Compound & Case & Method & Remark & Result \\
\hline
acid hydrolysis of the P–O bond in PO(OH)$_{2}$-OPO(OH)$_{2}$ (a cluster model of phosphosilicate glass) by H$_{3}$O⁺ in aqueous solution & plus 3 explicit H2O, etchant conc. 1 M, proceeding associatively & DLPNO-CCSD(T)/CBS//B3LYP-D4 plus ωB97M-V/SMD solvation & this method missed its lab check; probably too high, as the hydronium must stay beside the bond & free energy of activation ΔG$_{act}$ (25 °C, max. rise from reactants or any prior minimum) 89.9 kJ mol⁻¹; common logarithm of the transition-state theory (TST) rate per bond per second in 1 molar etchant at 25 °C -3.0 \\
otherwise H-terminated Si(110) & reaction CH3* + H* → CH4(g) (recombinative desorption) at two top atoms that surface each other across a trough (Si-CH3 and Ge-H), simulation cell of area 1.25 nm² & transition-state theory on rev-vdW-DF2//r2SCAN+rVV10 & r2SCAN+rVV10 missed its lab check on barriers & log10 of the rate constant of crossing the barrier in s⁻¹ (from the start of the path, 400 °C) -4.4; log10 of the rate constant of crossing the barrier in s⁻¹ (from the start of the path, 600 °C) -0.4; log10 of the rate constant of crossing the barrier in s⁻¹ (from the start of the path, 800 °C) 2.1; log10 of the rate constant of crossing the barrier in s⁻¹ (from the start of the path, 1000 °C) 3.9 \\
reaction of adsorbed CH$_{3}$OH with adsorbed Cl to give adsorbed CH$_{3}$O and adsorbed HCl on Rh(111) pre-covered with 6.0 Cl atoms per nm² & A = 1.01 nm² & optB88-vdW//rev-vdW-DF2 & not checked against measurements & ΔE$_{rxn}$ (species adsorbed separately) 1.09 eV \\
Cl-covered cubic TaN(100) at a coverage of 2.6 Cl atoms/nm², starting from the clean surface & cell area 0.77 nm² & r2SCAN+rVV10 & the starting surface has a lower form & work function Φ 4.95 eV; work function change upon surface modification 1.83 eV \\
freestanding ZrO$_{2}$ membrane with (110) faces and 6 cation layers, derived from the tetragonal P42/nmc polymorph & indices for (a, b, c) = (3.6, 3.6, 5.2) Å, 1 HCl(ads) per 26 Å² on each side & PBEsol on r2SCAN+rVV10 geometries & not checked against measurements; the film left that phase as it relaxed, and what it became depends on the search & surface excess energy per unit area relative to the parent crystal and gaseous HCl at 0 K, averaged over both sides 0.187 J/m^2; relative energy ΔE taking the bulk m-phase (P21/c) and isolated HCl at 0 K as zero 130.2 meV per cation; ΔE$_{ads}$ per HCl vs. the bare slab (exothermic if negative) -2.703 eV \\
gas-phase ligand exchange Ir(acac)(cod) + AlH3 → IrH(cod) + AlH2(acac) & acac: acetylacetonate, cod: 1,5-cyclooctadiene & ωB97M-V//ωB97X-D3(BJ) & not checked against measurements & enthalpy change of the reaction at 298 K -61.6 kJ mol⁻¹; free enthalpy of reaction Δ$_{r}$G at 100 °C and 1 bar -76.3 kJ mol⁻¹; free enthalpy of reaction Δ$_{r}$G at 200 °C and 1 bar -80.8 kJ mol⁻¹; free enthalpy of reaction Δ$_{r}$G at 300 °C and 1 bar -85.3 kJ mol⁻¹; free enthalpy of reaction Δ$_{r}$G at 400 °C and 1 bar -90.0 kJ mol⁻¹ \\
clean Mo(110) surface & reaction [C5H13O2Si]* + Mo(NtBu)2(NMe2)2 → NMe2* + [C5H13O2Si]Mo(NtBu)2(NMe2)* (Mo(NtBu)2(NMe2)2 = bis(tert-butylimido)bis(dimethylamido)molybdenum) at a full inhibitor layer of trimethoxy(propyl)silane (bound by Si(nPr)(OMe)3 → SiC5H13O2* + CH2O* + ½ H2; 2.0 per nm²), 1.54 nm² periodic slab, gas held at 10 Pa & transition-state theory on r2SCAN+rVV10 & not checked against measurements; from a constrained structure, not a true saddle; with estimated vibrations & log₁₀ of the Arrhenius prefactor for the surface reaction starting from the adsorbed state, in s⁻¹, at 250 °C 9.5; log10(k/s⁻¹) from the adsorbed state at 250 °C -19.0 \\
gaseous Al2Me6 & name: trimethylaluminium dimer & ωB97M-V without VV10//ωB97X-D3(BJ) & not checked against measurements & static electronic polarizability (α$_{xx}$ + α$_{yy}$ + α$_{zz}$)/3 19.0 Å³ \\